r2SCAN gives the C_Ge-N_Ge complex in diamond-cubic Ge (at the measured lattice, charge -1) an average Bader charge of 3 Ge atoms 2.8 Å from the defect center of 0.51 e, an average Bader charge of 3 Ge atoms 2.9 Å from the defect center of 0.45 e, an average Bader charge of 2 Ge atoms 4.0 Å from the defect center of -0.01 e, an average Bader charge of 3 Ge atoms 5.0 Å from the defect center of -0.02 e, an average Bader charge of 3 Ge atoms 5.1 Å from the defect center of -0.01 e and an average Bader charge of 2 Ge atoms 5.9 Å from the defect center of -0.01 e.

r2SCAN predicts that Ge substituting for In at the (111) coherent twin boundary in InAs [F4̄3m] (a rotation twin, charge +1) has a QTAIM charge of Ge in the site adjacent to the fault plane of 0.54 e, a nearest-neighbour distance of Ge at the site closest to the fault plane of 2.494 Å, a net atomic charge of Ge from Bader analysis, far from the fault of 0.54 e and a distance between Ge and its closest neighboring atom, far from the fault of 2.491 Å.

r2SCAN predicts that Ge substituting for C at the (111) coherent twin boundary in SiC [F4̄3m] (a rotation twin, charge 0) has a QTAIM charge of Ge in the site adjacent to the fault plane of -2.17 e, a nearest-neighbour distance of Ge at the site closest to the fault plane of 2.163 Å, a net atomic charge of Ge from Bader analysis, far from the fault of -2.19 e, a distance between Ge and its closest neighboring atom, far from the fault of 2.163 Å and a defect relaxation volume away from the fault, in the bulk-like region of 16.7 Å^3.

r2SCAN gives Ge migration by the vacancy mechanism in MoSi2 [I4/mmm] (on Si's site, paired with a vacancy of Si) a QTAIM charge of Ge in the ground-state configuration of -0.24 e, a magnetic moment of Ge in the lowest-energy state of 0.0 Bohr magnetons, a defect relaxation volume in the ground state of -0.3 Å^3, a shortest Ge–Mo interatomic distance in the most stable configuration of 2.60 Å and a shortest Ge–Si interatomic distance in the most stable configuration of 2.71 Å.

r2SCAN on r2SCAN+rVV10 geometries predicts that a surface Ge atom (bonded to 6 O; 1.1 Å below the surface's top heavy atom; one of 6 alike) of bare (110) surface of rutile GeO₂ has a Bader charge on Ge in the ground state of 2.52 e and a Ge Bader charge (core-hole state, incl. hole charge) of 2.77 e.

r2SCAN gives germanium on a zirconium site at a coherent twin boundary on (111) passing through the cation plane in ZrN [Fm3̄m] a QTAIM charge of Ge in the site adjacent to the fault plane of 0.44 e, a nearest-neighbour distance of Ge at the site closest to the fault plane of 2.11 Å, a net atomic charge of Ge from Bader analysis, far from the fault of 1.11 e, a distance between Ge and its closest neighboring atom, far from the fault of 2.296 Å and a defect relaxation volume away from the fault, in the bulk-like region of 1.2 Å^3.

r2SCAN predicts that an extra Ge atom in amorphous SiO2 (charge 0, mean over cells' lowest sites) (remark: a learned potential made the glass) has an atoms-in-molecules (AIM) charge on Ge of 0.88 e and a net spin moment of 0 Bohr magnetons.

r2SCAN gives cleavage through a sheet of Ge on Si sites in the (110) plane of Si [Fd-3m] (1.19 Ge per nm² or 1 per 4 primitive cells of the plane, neutral cell, cut between atomic planes 1.92 Å apart, with Ge on the relaxed surface after cleaving) a partial charge on germanium from Bader analysis of -0.09 e, a d_min(Ge-Si) of 2.405 Å and a height h_Ge above the highest host surface atom of 0.17 Å.

r2SCAN on r2SCAN+rVV10 geometries predicts that a Ge atom (in GeH3; bonded to 3 H, and to 2 Ni of the surface) of reacted GeH4 (split into GeH3 (on Ni) and H (on Ni)) on pristine NiAl (110) facet (coverage 1.08 per nm²) (remark: other products may be lower) has a Bader charge on Ge in the ground state of 0.69 e, a Ge Bader charge (core-hole state, incl. hole charge) of 0.50 e and a gain in QTAIM electron population of the adsorbate due to the core hole (exaggerates the charge transfer) of 0.90.

r2SCAN gives an extra Ge atom in amorphous Ti42C17N41 (relaxed from the largest voids, mean over sites) (remark: a learned potential made the glass) a net Bader charge on Ge in the relaxed resting position of 0.06 e, a volume enclosed by the zero-flux surfaces around Ge at its equilibrium site of 19.2 Å^3, a magnetic moment of Ge at rest of 0.0 Bohr magnetons and a d_NN of Ge at its relaxed site of 2.01 Å.

r2SCAN on r2SCAN+rVV10 geometries predicts that a Ge atom (bonded to 4 C) of gaseous tetraethylgermane (GeEt4) (isolated molecule) has a Bader charge on Ge in the ground state of 1.48 e and a Ge Bader charge (core-hole state, incl. hole charge) of 1.37 e.

r2SCAN gives the Ge_Si defect in β-Si₃N₄ (charge -2, atom: Ge with 3 N at 1.94 to 2.01 Å, part of the defect) a ground-state Bader charge of Ge of 1.11 e.

r2SCAN on r2SCAN+rVV10 geometries gives a surface Ge atom (bonded to H and 2 Ge, and to Al of the adsorbate; 0.2 Å above the adsorbate-free surface's top heavy atom) beside reacted AlMe2(OiPr) (inserted into a surface Ge-Si bond) on H-terminated Si₀.₅Ge₀.₅(100)-(2×1) (one H per dimer atom) (coverage 0.82 per nm²) (remark: one random arrangement of the alloy; other products may be lower) a Bader charge on Ge in the ground state of -0.18 e and a Ge Bader charge (core-hole state, incl. hole charge) of -0.29 e.